r²SCAN with semicore states gives an In atom (bonded to 6 O at 2.09 to 2.34 Å) in amorphous ternary oxide containing indium and zinc in a mole ratio of 5 to 1 (defect-free, quenched sample 5) (remark: such values missed their lab check, which had only other elements; a learned potential made the glass) a ¹¹⁵In NQCC (C_Q) of -159 MHz. LAK on r²SCAN geometries predicts that an In atom (bonded to 5 O; to 6 O without the defect; 2.42 Å from the defect) at an O vacancy holding two H (charge +2; as one H on metal and a hydroxyl; the missing O was bonded to 4 In; nearest metals In at 1.9 Å, In at 2.4 Å, In at 2.5 Å, In at 2.9 Å and Zn at 3.5 Å) in amorphous In-Zn oxide (In:Zn = 2:1) (remark: such values missed their lab check, which had only other elements; a learned potential made the glass) has a ¹¹⁵In NQCC (C_Q) of 171 MHz. r²SCAN predicts that an In atom (bonded to 5 O; to 6 O without the defect; 2.86 Å from the defect) at interstitial H (charge -1; as a hydroxyl; nearest metals Zn at 2.4 Å, Ga at 2.4 Å, Ga at 2.5 Å, Ga at 2.7 Å and In at 2.9 Å) in amorphous In-Ga-Zn oxide (In:Ga:Zn = 3:2:1) (remark: such values missed their lab check, which had only other elements; a learned potential made the glass; metals trap two of the electrons, and in HSE06 such forms are almost never as stable as charge +1; includes a lasting rearrangement of the glass) has a ¹¹⁵In NQCC (C_Q) of -302 MHz and an asymmetry parameter of the nuclear quadrupole interaction of 0.59. LAK on r²SCAN geometries predicts that an In atom (bonded to 6 O at 2.06 to 2.64 Å) in amorphous ternary oxide containing indium and gallium in a mole ratio of 2 to 1 (defect-free, quenched sample 7) (remark: such values missed their lab check, which had only other elements; a learned potential made the glass) has a ¹¹⁵In NQCC (C_Q) of 236 MHz. LAK on r²SCAN geometries gives an In atom (bonded to 5 O at 2.02 to 2.15 Å) in a-In–Ga–Zn–O with cation ratio In:Ga:Zn = 10:1:1 (defect-free, quenched sample 7) (remark: such values missed their lab check, which had only other elements; a learned potential made the glass) a ¹¹⁵In NQCC (C_Q) of 268 MHz. r²SCAN with semicore states gives an In atom (bonded to 6 O at 2.12 to 2.42 Å) in glassy In₂O₃ (defect-free, quenched sample 6) (remark: such values missed their lab check, which had only other elements; a learned potential made the glass) a ¹¹⁵In NQCC (C_Q) of 164 MHz. r²SCAN gives an In atom (bonded to 6 O; 2.82 Å from the defect) at interstitial H (charge -1; as a hydroxyl; nearest metals Zn at 2.3 Å, In at 2.5 Å, Zn at 2.6 Å, In at 2.8 Å and In at 2.8 Å) in a-In–Ga–Zn–O with cation ratio In:Ga:Zn = 2:1:3 (remark: such values missed their lab check, which had only other elements; a learned potential made the glass; it may ionize in a larger cell; metals trap two of the electrons, and in HSE06 such forms are almost never as stable as charge +1) a ¹¹⁵In NQCC (C_Q) of 214 MHz and an asymmetry parameter of the nuclear quadrupole interaction of 0.26.